[transition-state theory on rev-vdW-DF2//r2SCAN+rVV10 (no better than guessing on published processes)] bare Mo(110) versus amorphous Si3N4 with 4.3 NH2 and 4.3 NH per nm², initial uptake of MoOF4 after the inhibitor (dimethylamino)trimethylsilane (100 Pa; a layer with a one-molecule gap in each cell wherever it stays), precursor at 10 Pa (remark: this method missed its lab check on sticking probabilities; first steps on ideal surfaces, not a film's selectivity; one patch of a glass that a learned potential made; the slab has a lower form; this approach missed its lab check on selectivity; uptake on Mo(110) may be too high): log10 of the uptake selectivity for Mo(110) over Si3N4 (ratio of rates) at 250 °C = 0.0, log10 of the uptake selectivity for Mo(110) over Si3N4 (ratio of rates) at 400 °C = 0.1, log10 of the uptake selectivity for Mo(110) over Si3N4 (ratio of rates) at 550 °C = 0.2